Simulation summary

- hydroxylated monoclinic HfO2(-111) surface with terminal and bridging OH densities of 2.3 and 2.3 nm⁻², respectively, reaction O-H* + Ru(EtCp)(dmpd) → O-Ru(EtCp)* + Hdmpd (first ligand exchange; dmpd = 2,4-dimethylpentadienyl), A = 1.31 nm² per surface cell: HSE06-D3(BJ)//r²SCAN+rVV10 (remark: r2SCAN+rVV10 missed its lab check on barriers; the saddle may be that of another motion) activation barrier (from the adsorbed state) 1.34 eV, transition-state energy (relative to the separated reactants) 0.04 eV, reverse barrier (from the adsorbed products) 0.56 eV, overall barrier (largest rise from any state to a later one, desorption included) 2.43 eV
- clean CoSi2(111) whose top three atomic planes are Si, Co and Si, in that order, reaction H2 → H* + H*, A = 1.10 nm² per cell: RPBE//r²SCAN+rVV10 (remark: r2SCAN+rVV10 missed its lab check on barriers) activation barrier (from the adsorbed state) 0.57 eV, transition-state energy (relative to the separated reactants) 0.56 eV
- (3 NH2 + 1 NH3) per 4 top Al atoms on AlN(0001), reaction N-H* + Hf(MeCp)2Me(OMe) → N-Hf(MeCp)2Me* + MeOH (with that N pulled off the surface, so that the unit has no bond to the surface; Hf(MeCp)2Me(OMe) = methoxo(methyl)bis(methylcyclopentadienyl)hafnium), A = 1.00 nm² per cell: HSE06-D3(BJ)//r²SCAN+rVV10 (remark: r2SCAN+rVV10 missed its lab check on barriers; a higher saddle may lie on the way; the polar slab has an unscreened field) activation barrier (from the adsorbed state) 2.57 eV, transition-state energy (relative to the separated reactants) 1.66 eV
- amorphous SiO2 with 4.1 OH/nm², reaction toluidine → C7H8N* + H* (by N-H scission, opening one of the surface's Si-O bonds; toluidine = p-toluidine), A = 1.45 nm² per cell: optB88-vdW//r²SCAN+rVV10 (remark: r2SCAN+rVV10 missed its lab check on barriers; one patch of a glass that a learned potential made; the slab has a lower form) activation barrier (from the adsorbed state) 1.52 eV, transition-state energy (relative to the separated reactants) 0.15 eV
- 4H-SiC(0001), with one OH on each top Si atom, reaction O-H* + SiMe3(NMe2) → O-SiMe3* + HNMe2 (first ligand exchange), 0.98 nm² cell: r²SCAN+rVV10 (remark: this method missed its lab check on barriers; on the hexagonally stacked one of this polytype's two terraces) activation barrier (from the adsorbed state) 1.68 eV, transition-state energy (relative to the separated reactants) 1.07 eV, reverse barrier (from the adsorbed products) 2.15 eV, overall barrier (largest rise from any state to a later one, desorption included) 1.68 eV
- amorphous Al2O3 with 7.2 OH/nm², reaction O-H* + Ru(EtCp)2 → O-Ru(EtCp)* + EtCpH (Ru(EtCp)2 = bis(ethylcyclopentadienyl)ruthenium), A = 1.11 nm² per cell: HSE06-D3(BJ)//r²SCAN+rVV10 (remark: r2SCAN+rVV10 missed its lab check on barriers; includes a surface proton's move; one patch of a glass that a learned potential made; the slab has a lower form) activation barrier (from the adsorbed state) 2.23 eV
- clean Ru(0001) surface, reaction AlH3(NMe3) → AlH2(NMe3)* + H* (AlH3(NMe3) = trihydrido(trimethylamine)aluminium), A = 1.01 nm² per cell: RPBE//r²SCAN+rVV10 (remark: r2SCAN+rVV10 missed its lab check on barriers) activation barrier (from the adsorbed state) 0.11 eV, transition-state energy (relative to the separated reactants) -2.84 eV
- bare TiN(100) slab, reaction [C5H7O2]* + Ru(C6H6)(chd) → [C5H7O2]Ru(C6H6)* + chd (Ru(C6H6)(chd) = (benzene)(1,3-cyclohexadiene)ruthenium) at a full inhibitor layer of acetylacetone (enol) (bound by Hacac → C5H7O2* + ½ H2; 3.4 per nm²), less one molecule per cell,, A = 1.78 nm² per cell: r²SCAN+rVV10 (remark: not checked against measurements; a higher saddle may lie on the way; from a constrained structure, not a true saddle; its electronic state is in doubt) activation barrier (from the adsorbed state) 3.12 eV
- H-terminated Ge(111) (one H per surface Ge atom), etch step (*Ge)3GeF + H2O(g) → (*Ge)2GeF(OH) + *GeH (H2O breaking the Ge-Ge back bond), simulation cell of 1.25 nm²: HSE06-D3(BJ)//r²SCAN+rVV10 with a ωB97M-V cluster correction (remark: r2SCAN+rVV10 missed its lab check on barriers) activation barrier (from the adsorbed state) 2.16 eV, transition-state energy (relative to the separated reactants) 1.85 eV, reverse barrier 1.26 eV
- anatase TiO2(001) with a terminal hydroxyl coverage of 4.7 OH/nm², reaction O-TiCl3* + H2O → O-TiCl2(OH)* + HCl (co-reactant's ligand exchange; following O-H* + TiCl4 → O-TiCl3* + HCl; the grafted Ti is bonded to one O and one OH of the surface), A = 1.28 nm² per surface cell: rev-vdW-DF2//r²SCAN+rVV10 (remark: r2SCAN+rVV10 missed its lab check on barriers; a higher saddle may lie on the way; the barrier may be largely the molecule's release from another site) activation barrier (from the adsorbed state) 0.80 eV, transition-state energy (relative to the separated reactants) -0.03 eV
- otherwise H-covered Si(110), reaction PH3(g) → PH2* + H* (dissociative adsorption) at two bonded surface atoms (bare Ge and bare Ge), 1.25 nm² cell: HSE06-D3(BJ)//r²SCAN+rVV10 with a CCSD(T) cluster correction (remark: r2SCAN+rVV10 missed its lab check on barriers) activation barrier (from the adsorbed state) 0.96 eV, transition-state energy (relative to the separated reactants) 0.05 eV, reverse barrier 1.87 eV
- amorphous InGaZnO4 with 6.9 OH/nm², reaction Hf(NMe2)4 → Hf(NMe2)3* + NMe2* (Hf(NMe2)4 = tetrakis(dimethylamido)hafnium), A = 1.16 nm² per cell: rev-vdW-DF2//r²SCAN+rVV10 (remark: r2SCAN+rVV10 missed its lab check on barriers; a lower, reacted state exists; crowded by its periodic images; one patch of a glass that a learned potential made; the saddle may be that of another motion; the slab has a lower form) activation barrier (from the adsorbed state) 0.88 eV
- (2×1)-reconstructed Si(100) surface with each dimer atom capped by a single H, etch step H2O2(g) → OH (on the site's neighbour Si) + OH (on the site's own Si), with the surface's Si-Si parted (the first reaction of H2O2 near the Si-O back bond of (*O)2(*SiH)SiH; O inserted in two of its back bonds), simulation cell of 1.18 nm²: r²SCAN+rVV10 (remark: this method missed its lab check on barriers; another bond may react more easily) activation barrier (from the adsorbed state) 0.47 eV, transition-state energy (relative to the separated reactants) 0.13 eV, reverse barrier 6.17 eV, overall barrier (largest rise from any state to a later one) 0.47 eV
- clean Co(0001) surface, reaction HfCp(OMe)3 → C8H13HfO3* + H* (by C-H scission; HfCp(OMe)3 = (cyclopentadienyl)trimethoxohafnium), A = 0.84 nm² per cell: optB88-vdW//r²SCAN+rVV10 (remark: r2SCAN+rVV10 missed its lab check on barriers; crowded by its periodic images) activation barrier (from the adsorbed state) 0.72 eV, transition-state energy (relative to the separated reactants) -1.02 eV
- amorphous Si3N4 surface with 4.3 NH2 nm⁻² and 4.3 NH nm⁻², reaction [C2H3O2]* + MoF6 → F* + [C2H3O2]MoF5 at a full inhibitor layer of acetic acid (bound by AcOH + NH2* → C2H3O2* + NH3; 4.3 per nm²), A = 1.16 nm² per cell: HSE06-D3(BJ)//r²SCAN+rVV10 (remark: not checked against measurements; from a constrained structure, not a true saddle; its edge-sharing tetrahedra may be unusually reactive; its electronic state is in doubt; one patch of a glass that a learned potential made; the slab has a lower form) activation barrier (from the adsorbed state) 1.15 eV
- H-covered diamond(001)-2×1, reaction CH3(g) + H* → CH4(g) (abstraction by a radical) at a surface C atom, A = 1.01 nm² per surface cell: ωB97M-V//r²SCAN+rVV10 (remark: r2SCAN+rVV10 missed its lab check on barriers) activation barrier (from the adsorbed state) 0.60 eV, transition-state energy (relative to the separated reactants) 0.47 eV, reverse barrier (from the adsorbed products) 0.67 eV, overall barrier (largest rise from any state to a later one, desorption included) 0.60 eV